Calculated properties

* hydroxylated monoclinic HfO2(-111) surface with 2.3 terminal and 2.3 bridging OH groups per nm², reaction O-H* + Ru(EtCp)2 → O-Ru(EtCp)* + EtCpH (Ru(EtCp)2 = bis(ethylcyclopentadienyl)ruthenium) at a full inhibitor layer of (dimethylamino)trimethylsilane (bound by SiMe3(NMe2) + H* → SiC3H9* + C2H7N; 3.1 per nm²), less one molecule per cell,, A = 1.31 nm², P = 10 Pa: transition-state theory on HSE06-D3(BJ)//r2SCAN+rVV10 (remark: not checked against measurements; the reference layer relaxed to a lower form; with estimated vibrations) log10(net TOF / s⁻¹) at 150 °C, without competing reactions -23.5, log10(net TOF / s⁻¹) at 250 °C, without competing reactions -19.3, log10(net TOF / s⁻¹) at 350 °C, without competing reactions -16.4
* a-SiO2 with a surface OH coverage of 4.1 per nm², bis(ethylcyclopentadienyl)ruthenium adsorbed on a full inhibitor layer of (dimethylamino)dimethyl(octyl)silane (bound by SiMe2(nOct)(NMe2) + H* → SiC10H23* + C2H7N; 2.8 per nm²), less one molecule per cell,, surface cell area 1.45 nm²: transition-state theory on r2SCAN+rVV10 (remark: not checked against measurements; a better pose may have been missed; one patch of a glass that a learned potential made; the reference layer relaxed to a lower form; the slab has a lower form; with estimated vibrations) Arrhenius E_des for intact molecular desorption at 250 °C 0.72 eV, log10(A_des / s⁻¹) for molecular desorption at 250 °C 18.2, log10 of the rate constant for non-dissociative desorption in s⁻¹ at 150 °C 9.6, log10 of the rate constant for non-dissociative desorption in s⁻¹ at 250 °C 11.3, log10 of the rate constant for non-dissociative desorption in s⁻¹ at 350 °C 12.4
* clean TiN (100) facet, reaction MoCl5 → MoCl4* + Cl* at a full inhibitor layer of octylphosphonic acid (bound by OctPO3H2 → PC8H18O3* + ½ H2; 5.0 per nm²), less one molecule per cell,, A = 1.78 nm², P = 10 Pa: transition-state theory on optB88-vdW//r2SCAN+rVV10 (remark: not checked against measurements; a product has no bond to the surface, and might desorb; an unconfirmed saddle; each molecule is taken to wait as the bound ion; with estimated vibrations) decadic logarithm of the reverse reaction rate constant, k in s⁻¹, at 400 °C 6.5
* bare Cu(111), reaction C6H9* + H2 → BuCCH + H* at a full inhibitor layer of 1-hexyne (bound by BuCCH → C6H9* + ½ H2; 6.1 per nm²), 1.48 nm² cell: optB88-vdW//r2SCAN+rVV10 (remark: r2SCAN+rVV10 missed its lab check on layers' densities and losses; a higher saddle may lie on the way; a lower path may exist) transition-state energy relative to the separated reactants 1.41 eV, greatest barrier out of a local minimum on the reaction path 1.17 eV
* clean Ru(0001), H2O adsorbed on a full inhibitor layer of chlorotrimethylsilane (bound by SiMe3Cl → SiC3H8Cl* + ½ H2; 2.5 per nm²), A = 1.57 nm², P = 10 Pa: transition-state theory on r2SCAN+rVV10 (remark: this method missed its lab check on layers' densities and losses; includes a rearrangement of the surface; some of the layer's molecules broke further as it was packed) log10(equilibrium coverage) of the molecularly adsorbed species at 250 °C, as a fraction of sites and with reactions neglected -6.8
* W(110), with half a layer of O in threefold hollows (2×1), MoCl5 adsorbed on a full inhibitor layer of butanethiol (bound by BuSH → C4H9S* + ½ H2; 5.3 per nm²), less one molecule per cell,, 1.70 nm² cell: transition-state theory on r2SCAN+rVV10 (remark: not checked against measurements; each molecule is taken to wait as the bound ion; the adsorbed precursor is ionized, so this holds only at about one per cell; the reference layer relaxed to a lower form; with estimated vibrations) Arrhenius E_des for intact molecular desorption at 400 °C 1.73 eV, log10(A_des / s⁻¹) for molecular desorption at 400 °C 16.8, log10 of the rate constant for non-dissociative desorption in s⁻¹ at 250 °C 0.2, log10 of the rate constant for non-dissociative desorption in s⁻¹ at 400 °C 3.9, log10 of the rate constant for non-dissociative desorption in s⁻¹ at 550 °C 6.3